compound & system & method & remark & q_O (IAO, ground state) [e] \\
\hline
SiO2-on-silicon system with (001) substrate orientation & O atom (bonded to 2 Si at 1.63 Å with an angle of 128°; 1.5 Å from the defect's centre; 1.8 Å into the amorphous SiO2 from the interface) at a regular Si-Si bond with added 2 F (charge 0; 1.1 Å into the amorphous SiO2 from the interface) in a stack & DFT-HSE06 & one small model of the interface; atoms move off their sites & -0.92 \\